Calculated properties

| formula | space group | case | method | remark | result |
|---|---|---|---|---|---|
| monoclinic Ga₂O₃ | - | point defect W_Ga, octahedrally coordinated Ga site, q = +3, defect density 1e20 cm⁻³, without phonon-carrier scattering | PBEsol (partly with r²SCAN force constants) + T-matrix and Boltzmann transport | the same calculation in r2SCAN missed its lab check on dopants that give free carriers; the defect's scattering is probably a little low; the change in the bonds probably reaches beyond the atoms calculated; the longest shear waves are probably too slow | mean phonon scattering rate at 1 THz due solely to defect-induced IFC changes 16 ns⁻¹ |
| C | Fd3̄m, #227 | point defect Feᵢ, 1E20 defects/cc, defect charge -2, free-carrier scattering off | PBEsol (partly with r²SCAN force constants) + T-matrix and Boltzmann transport | the same calculation in r2SCAN missed its lab check on dopants that give free carriers; from a small supercell, whose images affect the defect strongly | mean phonon scattering rate at 4 THz due solely to defect-induced IFC changes 1.0 ns⁻¹; mean phonon scattering rate at 6 THz due solely to defect-induced IFC changes 6.2 ns⁻¹; mean phonon scattering rate at 8 THz due solely to defect-induced IFC changes 25 ns⁻¹; mean phonon scattering rate at 12 THz due solely to defect-induced IFC changes 160 ns⁻¹; mean phonon scattering rate at 16 THz due solely to defect-induced IFC changes 260 ns⁻¹; mean phonon scattering rate at 24 THz due solely to defect-induced IFC changes 210 ns⁻¹ |